DFT results

We ran one-shot HSE06 on r²SCAN+rVV10 orbitals and geometries on a free-standing (001) film of 6 cation layers cut from monoclinic (P21/c) ZrO2 (2×1 cell, bare, doped with 1 Ge for Zr per 54 Å² cell, dopants in the second cation layer) (remark: not checked against measurements) and found that its solution energy (rutile GeO$_2$ consumed, monoclinic ZrO$_2$ formed) is 0.300 eV per Ge.